First-principles data

Crystal, Functional, Remark, Seebeck coefficient α (T = 300 K) [μV K⁻¹]
amorphous W70Si19Ti11, r2SCAN, a learned potential made the glass; some cells are partly ordered; not converged, 0.2
"a-Zr–Ir–Cu–Ta (36 at.% Zr, 26 at.% Ir, 21 at.% Cu and 17 at.% Ta)", r2SCAN, a learned potential made the glass; not converged, 1.2
a-Zr–Si (78 at.% Zr and 22 at.% Si), r2SCAN, a learned potential made the glass; not converged, 1.6
"a-Ti–Al–W–Ta (39 at.% Ti, 30 at.% Al, 25 at.% W and 6 at.% Ta)", r2SCAN, a learned potential made the glass; some cells are partly ordered; not converged, 0.5
a-CaLa (atomic ratio Ca:La = 70:30), r2SCAN, a learned potential made the glass; some cells are partly ordered; not converged, 1.4
"a-Ta–Ti–Nb–B (39 at.% Ta, 29 at.% Ti, 8 at.% Nb and 24 at.% B)", r2SCAN, a learned potential made the glass; not converged, 1.2
"a-W–Ta–Ni (62 at.% W, 27 at.% Ta and 11 at.% Ni)", r2SCAN, a learned potential made the glass; some cells are partly ordered; not converged, 0.2
amorphous W63B37, r2SCAN, a learned potential made the glass; not converged, -2.8
"melt-quenched amorphous W–Zr–N (56 at.% W, 5 at.% Zr and 39 at.% N)", r2SCAN, a learned potential made the glass; not converged, -1.0
"a-Ca–Zr–Mg–B (68 at.% Ca, 20 at.% Zr, 5 at.% Mg and 7 at.% B)", r2SCAN, a learned potential made the glass; the alloy has partly unmixed; not converged, 4.7
amorphous Zr78P22, r2SCAN, a learned potential made the glass; not converged, 1.5
a-TaCu (atomic ratio Ta:Cu = 50:50), r2SCAN, a learned potential made the glass; some cells are partly ordered; not converged, 1.0
amorphous B40Mo37W13N10, r2SCAN, a learned potential made the glass; not converged, 2.6
a-W–Ni (64 at.% W and 36 at.% Ni), r2SCAN, a learned potential made the glass; some cells are partly ordered; not converged, 2.5
amorphous N50Ta36Si14, r2SCAN, a learned potential made the glass; not converged, -10.3
melt-quenched amorphous TaSi (atomic ratio Ta:Si = 60:40), r2SCAN, a learned potential made the glass; not converged, -1.8
a-TiCa (atomic ratio Ti:Ca = 60:40), r2SCAN, a learned potential made the glass; the alloy has partly unmixed; not converged, 1.2
a-CaMgLa (atomic ratio Ca:Mg:La = 70:20:10), r2SCAN, a learned potential made the glass; not converged, 2.5
"a-Zr–Ni–Mo (72 at.% Zr, 22 at.% Ni and 6 at.% Mo)", r2SCAN, a learned potential made the glass; not converged, 1.5
a-NbGe (atomic ratio Nb:Ge = 70:30), r2SCAN, a learned potential made the glass; not converged, 0.7
melt-quenched amorphous ZrTaN (atomic ratio Zr:Ta:N = 50:10:40), r2SCAN, a learned potential made the glass; some cells are partly ordered; not converged, 0.8
"a-Mo–Ni–W (46 at.% Mo, 27 at.% Ni and 27 at.% W)", r2SCAN, a learned potential made the glass; not converged, 0.8
"a-Zr–Ti–Si (50 at.% Zr, 19 at.% Ti and 31 at.% Si)", r2SCAN, a learned potential made the glass; not converged, -0.3
a-W–Si (65 at.% W and 35 at.% Si), r2SCAN, a learned potential made the glass; not converged, -2.6